Calculated properties

DFT (r2SCAN) predicts that La3PdO (Pnma) has an electron occupation of the 5d subshell per lanthanum atom of 2.0, a La 5d-band center vs. E_F (occupied states) of -1.78 eV, an electron occupation of the 4f subshell per lanthanum atom of 0.2, a La 4f-band center vs. E_F (occupied states) of -2.28 eV, an electron occupation of the 4d subshell per palladium atom of 9.1 and a Pd 4d-band center vs. E_F (occupied states) of -3.50 eV.
DFT (r2SCAN) gives Ba2RhPt3In4 (No. 115) an electron occupation of the 5p subshell per barium atom of 5.9, a Ba 5p-band center vs. E_F (occupied states) of -13.51 eV, an electron occupation of the 4d subshell per rhodium atom of 8.6, a Rh 4d-band center vs. E_F (occupied states) of -1.87 eV, an electron occupation of the 5d subshell per platinum atom of 9.2 and a Pt 5d-band center vs. E_F (occupied states) of -3.07 eV.
r2SCAN+rVV10 gives MnVTe4 (No. 10) a ρλ figure of merit along the worst transport axis of 44.1 ×10⁻¹⁶ Ω m² and a degree of spin polarization of the current of -20 %.
DFT (r2SCAN) gives Cu2Au6Zn (No. 136) a reflectance at a wavelength of 450 nm of 46 %, a reflectance at a wavelength of 550 nm of 64 %, a reflectance at a wavelength of 633 nm of 82 % and a reflectance at a wavelength of 650 nm of 85 %.
r2SCAN+rVV10 gives SeS (No. 5) a minimum S–S interatomic distance of 2.13 angstrom and a NN Se–S separation of 2.14 angstrom.
r2SCAN+rVV10 predicts that Cs2MgCdBr6 (No. 166) has an energy above the convex hull of 12 meV atom⁻¹, a cohesive energy of 3.05 eV/atom and a mass per unit volume of 4.51 g/cc.
DFT (r2SCAN) predicts that Na2PdPtO4 (No. 10) has an electron effective mass along the b axis of 1.1 m0, an electron effective mass at 7° from [101] of 1.1 m0 and an electron effective mass at 9° from [10−1] of 6.1 m0.
r2SCAN+rVV10 predicts that sulphotsumoite (Bi3Te2S) has an optical absorption per unit volume of a small spherical particle in water between 400 and 700 nm of 5.9 μm²/μm³ and an optical absorption per unit volume of a small spherical particle in water between 700 and 1350 nm of 1.9 μm²/μm³.
r2SCAN+rVV10 shifted to the HSE06 gap predicts that Eu2SiSe4 (No. 11) has a n_∞ of 2.42, an ε_∞ of 5.83, a refractive index at 589 nm of 2.66, a birefringence Δn at long wavelengths of 0.139, a Δn(589 nm) of 0.321 and a direct-transition absorption onset at α = 1 × 10⁴ cm⁻¹ of 1.96 eV.
DFT (r2SCAN) predicts that Pd5InSn (No. 123) has an imaginary part of the interband dielectric function at 3 eV of 9.0 and an imaginary part of the interband dielectric function at 5 eV of 4.9.
DFT (r2SCAN) predicts that WPt2Zn (P4/mmm) has a volume of 14.8 Å³/atom.
hybrid DFT (HSE06) predicts that NaLi6TaO6 (No. 166) has a theoretical direct band gap of 5.50 eV, a bandgap calculated with spin–orbit coupling (SOC) of 5.50 eV and a theoretical lowest direct bandgap including spin-orbit interaction of 5.50 eV.
r2SCAN shifted to the HSE06 gap predicts that NaAlSbH (No. 166) has a n_∞ of 2.63, an ε_∞ of 6.92, a refractive index at 589 nm of 2.95, a birefringence Δn at long wavelengths of 0.461, a Δn(589 nm) of 0.671 and a direct-transition absorption onset at α = 1 × 10⁴ cm⁻¹ of 2.78 eV.
r2SCAN+rVV10 gives RbNaAgBi (No. 11) an electron occupation of the 4p subshell per rubidium atom of 6.0, a centre of gravity of the occupied Rb 4p states with respect to the top of the valence band of -12.12 eV, an electron occupation of the 4d subshell per silver atom of 9.9, a centre of gravity of the occupied Ag 4d states with respect to the top of the valence band of -4.21 eV, an electron occupation of the 6s subshell per bismuth atom of 1.8 and a centre of gravity of the occupied Bi 6s states with respect to the top of the valence band of -10.01 eV.
DFT (r2SCAN) predicts that PoO(SeO3) (Ima2) has a NN Se–O separation of 1.69 angstrom and a NN Po–O separation of 2.07 angstrom.
DFT (r2SCAN) gives CoGa2 (No. 123) a bulk modulus (K) of 132 GPa.